Simulation summary

YAg2GaS4 (P1, No. 1) by r²SCAN => electron effective mass for density of states calculations 0.32 mₑ, conduction-band effective DOS at 300 K 4.6e+18 cm⁻³, energy offset of the second conduction band from the first 0.86 eV, hole effective mass mp* 1.3 mₑ, DOS effective mass m*_DOS (holes) 1.5 mₑ, valence band effective density of states Nv at 300 K 4.7e+19 cm⁻³
RhSi3P3 (P1, No. 1) by HSE => computed direct band gap 1.50 eV, computed band gap in the presence of spin-orbit coupling 1.28 eV
Ca3P3N7 (P2/c) by GW (G0W0 from r2SCAN) => computed band gap Eg 5.47 eV
C8H12N2O4 (P-1, No. 2) by r2SCAN+rVV10 => mean Bader effective charge QB of C 0.68 e, mean Bader effective charge QB of H 0.18 e, mean Bader effective charge QB of O -1.25 e, mean Bader effective charge QB of N -1.31 e
BaMgAu4Zn2 (R-3m) by r²SCAN => K0 62 GPa
CuPtO2 (Pmna, No. 53) by r²SCAN => elastic constant C44 88.2 GPa, elastic constant C55 46.2 GPa, elastic constant C66 36.0 GPa
Sc6Mg2CS (Fm-3m) by r²SCAN => ε2 at 3 eV excluding the intraband (Drude) term 9.5, ε2 at 5 eV excluding the intraband (Drude) term 7.3
C3H6ClN3 (P21/c) by r2SCAN+rVV10 => main component Vzz of the EFG tensor at Cl 2.86 ×10²¹ V/m², electric field gradient asymmetry η at the chlorine nucleus 0.58, absolute value of the nuclear quadrupole coupling constant of chlorine 5.65 MHz, highest NQR transition frequency for Cl 2.98 MHz
Sc2TiCo3 (Cmmm) by r²SCAN => mean Bader atomic volume of scandium 10.5 Å^3, mean Bader atomic volume of titanium 10.5 Å^3, mean Bader atomic volume of cobalt 18.9 Å^3
La2Ni3PdGe4 (P-4m2, No. 115) by r²SCAN => formation energy per atom -0.75 eV per atom
Y5Si3 (P63/mcm) by r²SCAN => plasma frequency ωp 1.69 eV, r.m.s. Fermi speed 2.28 ×10⁵ m/s, bulk resistivity × electron mean free path 42.5 ×10⁻¹⁶ Ω m², minimum plasma frequency 1.66 eV, plasma frequency along the direction where it is highest 1.74 eV, ρλ product along the best axis 34.4 ×10⁻¹⁶ Ω m²
C12H10N2O4SZn (C2/c, No. 15) by r2SCAN+rVV10 shifted to the HSE06 gap => n at 589 nm along the indicatrix axis 43° from the crystallographic c axis 1.72, index of refraction along b at a wavelength of 589 nm 2.00, principal refractive index at 589 nm (38° from a) 2.26